Calculated properties

formula  symmetry  system  functional  remark  result
grain-boundary diffusion of Be along the Σ11 (113)[1-10] symmetric tilt boundary of fcc Rh  -  -  RPBE  the same calculation in r2SCAN missed its lab check  relative energy of substitutional Be, referenced to the most stable Be state there 0.06 eV; substitutional beryllium–rhodium vacancy pair energy relative to the most stable beryllium state there 1.47 eV; energy of interstitial or interstitialcy Be above the most favourable Be configuration there 0.00 eV
amorphous La2Si2O7  -  reaction La-O + H2 → La-H + H-O of one molecule with one La-O bond, at one 2.43 Å bond picked as typical, with the attacked La bonded to 8 O, and the leaving O to 1 Si and 2 La at angles of 108° and 157° to the bond, at the transition state  r2SCAN+rVV10  a learned potential made the glass; other bonds change too; the attacked bond doesn't fully break  La···O separation of the attacked centre and the leaving atom 2.66 Å; La–H attack distance (target atom to the attacking atom of the molecule) 2.18 Å; distance of the transferred hydrogen from the incoming molecule's attacking hydrogen 1.32 Å; separation between the departing oxygen and the hydrogen being transferred 1.05 Å
solid Hf(C15H28N3)(NMe2)3 (C15H28N3 has SMILES CN(C)C(=NC1CCCCC1)[N-]C1CCCCC1)  -  molecular crystal, space group P21/c, Z = 4 in the primitive cell, hypothetical structure based on the Ti analogue  rev-vdW-DF2  -  d_avg(Hf–N) 2.136 Å; nearest H–H distance between neighbouring molecules 2.12 Å; smallest intermolecular C–H separation 2.82 Å; nearest C–C distance between neighbouring molecules 3.59 Å
thermal ALD of NiSi on Ni/Si-terminated NiSi(010) (axes b < a < c) from Ni(acac)2, then SiH3N(CH3)2  -  doses: 10 Pa for 2 s then 100 Pa for 10 s, with 5 s purges, acac: acetylacetonate  a mean-field microkinetic model on rev-vdW-DF2 (worse than guessing on published processes)  this model missed its lab check; the precursor already loosens a ligand as it lands; the model has no sink for the precursor's carbon, so any that stays limits growth; saturation is unsure, as dense layers rebuild the surface; no growth of NiSi, with solid C favoured; that may be false, as this functional puts deposition too far uphill  net growth per cycle (GPC) of Ni at 200 °C 0.00 atoms/nm²; net growth per cycle (GPC) of Si at 200 °C 0.00 atoms/nm²; net growth per cycle (GPC) of Ni at 300 °C 0.00 atoms/nm²; net growth per cycle (GPC) of Si at 300 °C 0.00 atoms/nm²
rutile TiO2  P4_2/mnm  Cu on the Ti site, μ_tot(q = 0) = 3 μB, μ_tot(q = -1) = 2 μB  HISS  the same atoms are lower as another defect; depends on the cell's size; such values missed their lab check  ħω_eff, charge state q = 0, along the 0/-1 configuration coordinate 34 meV; Franck–Condon shift dFC in charge state -1, from the geometry of charge state 0 1.21 eV; SHR in charge state -1, from the geometry of charge state 0 31; ħω_eff, charge state q = -1, along the 0/-1 configuration coordinate 34 meV; 0 K emission peak width (FWHM) for capture of a CBM electron by the 0 charge state 0.49 eV
Q³ α-cristobalite SiO2(101) surface (4.9 SiOH nm⁻²)  -  band of the symmetric Ge-O stretch of OH bonded to Ge (one mode per cell) at the reacting site before the step Ge-O-H* + HfCl4 → Ge-O-HfCl3* + HCl (earlier: GeCl4 binds at O-H and loses Cl as HCl, then H2O replaces the grafted group's Cl with OH, releasing HCl (three times)), 1.6 nm² surface cell  DFT (PBEsol)  such values missed their lab check in r2SCAN+rVV10; less sure, as it couples to atoms that were held  band position (harmonic approximation) 686 1/cm
clean molybdenum (110) surface  -  ordered monolayer of the alcohol C10H5F17O (R-OH → RO* + ½ H2, R = 1H,1H,2H,2H-perfluorodecyl), molecular coverage 3.58 nm⁻², 1 per periodic cell  BEEF-vdW on rev-vdW-DF2 geometries  not checked against measurements  SAM formation energy per molecule vs the unfunctionalized surface and gas-phase precursor (negative if exothermic) -2.26 eV; work function of the bare surface 4.79 eV
ordered Hf0.5Zr0.5O2  Pc  complex formed by a H interstitial and F on the O site, O site, 1 Hf + 2 Zr neighbours at a mean 2.11 Å, net moment 1 μB at charge +1 and 0 μB at charge 0, metastable form at charge 0  r2SCAN meta-GGA  one charge is never the lowest (negative U)  ΔQ in the one-dimensional configuration coordinate diagram (+1/0) 4.85 amu^½ Å; maximum atomic displacement between charge states +1 and 0 0.52 Å
gas-phase ligand exchange Pt(CH3)2(cod) + SiH(CH3)3 → PtH(CH3)(cod) + Si(CH3)4  -  cod: 1,5-cyclooctadiene  ωB97X-D3(BJ)  -  singlet TS entropy with respect to the isolated reactants (step 1 of 2, 298 K, 1 bar) -194.2 J/(mol K); ZPE contribution to ΔH‡ referenced to infinitely separated reactants (singlet channel, step 1 of 2) 8.2 kJ mol⁻¹
bare Pd(111) surface  -  Si atom (in H6NSi3; bonded to 2 H and N, and to 3 Pd of the surface; one of 3 alike) of reacted trisilylamine (split into H6NSi3 (on Pd) and 3 × H (on Pd)), adsorbed at an areal density of 0.95/nm²  RPBE ΔSCF on r2SCAN+rVV10 geometries  its lab check passed, but had no case like this; other products may be lower  Si 2p3/2 core-level binding energy relative to EF (calibrated against one experimental peak) 100.18 eV
rutile SnO2  -  Cd on the Sn site, μ_tot(q = 0) = 2 μB, μ_tot(q = -1) = 1 μB  DD-r2SCAN + one-dimensional multiphonon theory with HSE06 coupling  other routes probably dominate; depends on where the coupling is taken; such values missed their lab check badly, and real capture can be far faster  hole trapping cross-section at room temperature, direct multiphonon mechanism, trap charge -1 before capture 2.6e-20 cm²
Br⁺ + BBr2(thf) + 2 e⁻ channel of gas-phase electron-impact ionization of BBr3(thf)  -  thf: tetrahydrofuran  CCSD(T)//ωB97X-D3(BJ)  not checked against measurements  thermochemical threshold at 0 K 15.80 eV
bare β-Si3N4(0001)  -  C atom (bonded to F and 2 C, and to N of the surface) of intact adsorbed hexafluorobutadiene, coverage 0.67 per nm²  r2SCAN ΔSCF on r2SCAN+rVV10 geometries  not checked against measurements; the surface is metastable, as it has a lower form; at best metastable, as a reacted form is lower  C 1s core-level shift (CLS) vs. C bonded to 2 C and F in gas-phase C4F6 0.69 eV; initial-state part of the C 1s shift (relative to C bonded to 2 C and F in gaseous C4F6) 2.18 eV; final-state (screening) part of the C 1s shift (relative to C bonded to 2 C and F in gaseous C4F6) -1.49 eV
H⁺-releasing reaction of aqueous [As(C3H2O4)(OH)4]⁻ to [AsO2(C3H2O4)(OH)]²⁻ + H2O + H⁺  -  ligand, in any protonation state: malonate  ωB97M-V/SMD//B3LYP-D4 with no outer waters and a literature proton hydration energy  this method missed its lab check; the method's mean absolute error on like measurements is 4.1 log units  pKa value at 25 °C 5.7; standard Gibbs free energy of reaction at 25 °C 32.7 kJ mol⁻¹
gaseous Ir(C5Me5)(CO)2  -  name: dicarbonyl(pentamethylcyclopentadienyl)iridium  G0W0@ωB97X-D3(BJ)//ωB97X-D3(BJ)  not checked against measurements  binding energy of occupied level 1 counted down from the HOMO, degenerate levels counted once 6.9 eV; binding energy of occupied level 2 counted down from the HOMO, degenerate levels counted once 8.0 eV; binding energy of occupied level 3 counted down from the HOMO, degenerate levels counted once 8.9 eV; binding energy of occupied level 4 counted down from the HOMO, degenerate levels counted once 9.1 eV; binding energy of occupied level 5 counted down from the HOMO, degenerate levels counted once 9.7 eV; binding energy of occupied level 6 counted down from the HOMO, degenerate levels counted once 10.0 eV
reaction Al(iPr-amd)Cl2* → Al(iPr-amd)Cl* + Cl* on Al/Cu-terminated η2-CuAl(001) (axes b < c < a)  -  iPr-amd: N,N'-diisopropylacetamidinate  optB88-vdW//rev-vdW-DF2  the same calculation in rev-vdW-DF2 missed its lab check  Ea from the adsorbed reactant 0.00 eV; ETS − E(gas-phase reactant) -1.84 eV
magnesium-doped wurtzite ZnS (16.7% of cation sites)  -  single-domain, fully relaxed Zn40Mg8S48 supercell, one special quasi-random structure  r2SCAN+rVV10  -  piezoelectric tensor component e33 at fixed internal coordinates -0.66 C/m2; internal-strain part of the piezoelectric stress constant e33 0.96 C/m2; C33 (clamped-ion) 175 GPa
Ru(C6H6)(chd) adsorbed on Ru(10-15) precovered with 1.2 chd per nm²  -  1.69 nm² cell, chd: 1,3-cyclohexadiene  RPBE//rev-vdW-DF2  the same calculation in rev-vdW-DF2 missed its lab check on clean surfaces; an adsorbate's ring lies on the surface, and has nearly left its metal; an adsorbed state may be short-lived  change in adsorption energy relative to the clean surface (positive = weaker binding) 0.81 eV
tetragonal NbAl3  I4/mmm  D0₂₂-type, [010] shear on (001), only the resolved shear stress nonzero  r2SCAN meta-GGA  -  small-strain shear modulus 116 GPa
hexagonal VN  P-6m2  vacancy-mediated migration of Ta, V-site substitutional–vacancy pair, vacancy also on the V site  r2SCAN meta-GGA  not checked against measurements; activation energies built on it missed their lab check  migration barrier within the (001) plane 3.12 eV; upper limit on the migration energy for diffusion in all three dimensions 3.97 eV; highest transition-state energy among the impurity hops, referenced to the ground-state impurity–vacancy complex 3.12 eV
reaction Sc(MeCp)3* → Sc(cyclo[C(CH2)CHCHCHCH])(MeCp)2* + H* on Al/Sc-terminated Al3Sc(111) precovered with 6.9 H per nm²  -  supercell area of 2.03 nm²  harmonic transition-state theory on optB88-vdW//rev-vdW-DF2  the same calculation in rev-vdW-DF2 missed its lab check on clean surfaces' barriers; the surface itself rearranges; the barrier may be too high, as the path starts above the reactants' lowest state; the search may have missed a lower arrangement of the layer; may be too fast, as any rise to the separated fragments isn't counted  log10 of the forward rate coefficient in s⁻¹ at 200 °C -0.3; log10 of the forward rate coefficient in s⁻¹ at 300 °C 2.0; log10 of the forward rate coefficient in s⁻¹ at 400 °C 3.6
single-layer PtSe2 stacked on polar single-layer CuGaP2Se6  -  (√3×√3)R30° on (1×1), polar layer strained to fit, with PtSe2 on its Cu-bearing face and its dipole pointing toward that face  rev-vdW-DF2 with spin-orbit coupling  not checked against measurements  computed band gap 0.9 eV
the reaction cyclo[C(CH3)N(CH3)SiHN(CH3)]* → SiHN(C(CH3)(NCH3))(CH3)* on Ni(111)  -  -  r2SCAN+rVV10//rev-vdW-DF2  not checked against measurements  energy change of the surface reaction, each species adsorbed on its own -0.55 eV
chlorinated α-Al2O3(0001) surface holding 5.1 bridging OH and 5.1 terminal Cl per nm²  -  surface Al atom (bonded to 3 O, and to N of the adsorbate; 2.2 Å below the adsorbate-free surface's top heavy atom) beside the adsorbed product of the step O-H* + SiH(NMe2)3 → O-SiH(NMe2)2* + HNMe2, adsorbed at an areal density of 0.73/nm²  r2SCAN ΔSCF on r2SCAN+rVV10 geometries  its lab check passed, but had no case like this; the product may have lower forms  Al 2p3/2 chemical shift referenced to the substrate's own Al 2p3/2 line -0.07 eV; ΔBE_initial(Al 2p3/2) vs. substrate peak -0.19 eV; core-hole screening contribution to the Al 2p3/2 BE shift relative to the substrate signal 0.12 eV